formula & space group & theory & result \\
\hline
Cs$_2$OsCl$_4$F$_2$ & I4/mmm & r²SCAN+rVV10 & EFG tensor eigenvalue V$_{zz}$ for Cs -5.72 ×10²¹ V/m²; EFG asymmetry parameter η at the Cs site 0.00; absolute value of eQV_zz/h at the cesium nucleus 0.474 MHz; frequency of the uppermost Cs NQR line 0.102 MHz; EFG tensor eigenvalue V$_{zz}$ for Cl 17.5 ×10²¹ V/m²; EFG asymmetry parameter η at the Cl site 0.37 \\
Bi2AlS4Cl & C2/m & r²SCAN+rVV10 & in-plane electron mass 0.37 m_e; electron effective mass m$_n$* (density of states) 0.64 m_e; effective conduction band density of states (300 K) 1.3e+19 per cm³; energy separation between the two lowest conduction bands 0.63 eV; m$_h$ 0.73 m_e; intralayer hole effective mass 0.51 m_e \\
Sr$_2$GaTiO$_6$ & Fm$\bar{3}$m & r2SCAN & unscreened free-electron (Drude) plasma energy 2.10 eV; lowest plasmon energy 1.27 eV; transparency window width above the plasmon energy 2.73 eV; solar energy absorption of an opaque layer 77 %; T$_{lum}$ (film thickness 10 nm) 96 %; mean ε2 over 800–2500 nm (interband only, no Drude term) 1.4 \\
BaNiZn$_3$ & Pm$\bar{3}$m & r2SCAN & Im ε$_{inter}$ at ħω = 3 eV 11; Im ε$_{inter}$ at ħω = 5 eV 7.1 \\
Zr$_6$MnSi$_2$ & P$\bar{6}$2m & r2SCAN & site-resolved magnetic moment (Mn) 2.72 μB \\
TaV$_5$Ir$_2$ & P$\bar{4}$m2 & r2SCAN & unscreened free-electron (Drude) plasma energy 3.86 eV; lowest plasmon energy 10.53 eV; −ε$_1$/ε$_2$ at 633 nm 0.11; solar energy absorption of an opaque layer 34 %; T$_{lum}$ (film thickness 10 nm) 11 %; spectral extent of optical hyperbolicity 0.00 eV \\
TiMnB3 & Cmcm & r2SCAN & K$_0$ 240 GPa \\
Fe$_4$RhPd & F$\bar{4}$3m & r2SCAN & real part ε$_1$ of the complex permittivity for 633 nm light 1.9; imaginary part of the dielectric function at 633 nm 26 \\
BiNbO$_4$ (bismuth orthoniobate) & Pnna & r2SCAN & n(O 2p) per atom summed over filled states 4.9; band center ε_2p − E$_{VBM}$ of occupied O states -2.28 eV \\
C$_9$H$_8$N$_2$O & P$\bar{1}$ & HSE06 & calculated smallest direct band-gap energy E$_g$,dir 3.33 eV; calculated band-gap energy (incl. SOC) 3.33 eV \\
Ba2S3 & Cm & r²SCAN+rVV10 shifted to the HSE06 gap & static refractive index n(0) 2.18; high-frequency dielectric constant 4.74; refractive index at 589 nm 2.30; optical birefringence (λ → ∞) 0.277; birefringence Δn at 589 nm 0.382; Abbe coefficient 12 \\
Ta$_5$Si & Cmmm & r2SCAN & shortest Ta–Si distance 2.77 Å; nearest-neighbour Ta–Ta distance 2.77 Å \\
Th$_5$Fe$_{19}$P$_{12}$ & C2/m & r2SCAN & density of electronic states at ε$_F$ 0.41 per eV per atom \\
Sc$_3$Ni$_7$Cu$_2$ & R$\bar{3}$m & r2SCAN & ΔH$_f$ -0.37 eV atom⁻¹ \\
Ag$_2$Zn$_4$Ga & C2/m & r2SCAN & n(Ga 4p) per atom summed over filled states 3.4; Ga 4p-band center vs. E$_F$ (occupied states) -3.93 eV \\
LaHfTaIr$_2$ & I$\bar{4}$m2 & r2SCAN & n(La 5d) per atom summed over filled states 2.2; La 5d-band center vs. E$_F$ (occupied states) -2.33 eV; n(La 4f) per atom summed over filled states 0.2; La 4f-band center vs. E$_F$ (occupied states) -2.06 eV; n(Hf 5d) per atom summed over filled states 3.0; Hf 5d-band center vs. E$_F$ (occupied states) -2.77 eV \\
SrBiS$_2$F & P4/nmm & r²SCAN shifted to the HSE06 gap+SOC & calculated offset of the absorption onset above the band gap 0.00 eV; threshold energy for direct absorption of 10 per micrometer 1.15 eV; coefficient of direct absorption for 589 nm light 45 per μm; maximum theoretical PV efficiency for a 0.5-micrometer-thick absorber (direct absorption only) 24.0 % \\
YZnAl$_2$ & Cmcm & r2SCAN & mean Bader charge on yttrium atoms 1.48 e; mean Bader charge on zinc atoms -1.23 e; mean Bader charge on aluminum atoms -0.13 e \\
CsNaSiF$_6$ & P312 & r2SCAN & mean Bader charge on cesium atoms 0.96 e; mean Bader charge on sodium atoms 0.91 e; mean Bader charge on silicon atoms 3.41 e; mean Bader charge on fluorine atoms -0.88 e \\
Ca$_2$Zn$_3$Ge & Fmmm & r2SCAN & σ$_{abs}$/V for a small spherical nanoparticle in water at λ = 400–700 nm 22 μm²/μm³; σ$_{abs}$/V for a small spherical nanoparticle in water at λ = 700–1350 nm 5.2 μm²/μm³ \\
Li2Al2SeS3 & C2 & r2SCAN & bulk-to-shear modulus ratio 2.01; compressional wave velocity 5.64 km/s; transverse speed of sound 3.09 km/s; average sound speed v$_{avg}$ 3.44 km/s; Debye characteristic temperature 374 K; minimum lattice thermal conductivity 0.87 W m⁻¹ K⁻¹ \\
K2NaPu3O12 & R-3m & r2SCAN & conduction-band effective mass 2.40 m_e \\
Y$_3$Pt$_3$Al$_8$ & C2/m & r2SCAN & reflectance at 450 nm 52 %; reflectance at 550 nm 52 %; reflectance at 633 nm 57 %; reflectance at 650 nm 58 % \\
Na$_3$AmF$_6$ & P2$_1$/c & r2SCAN & V/N 14.7 Å³ per atom \\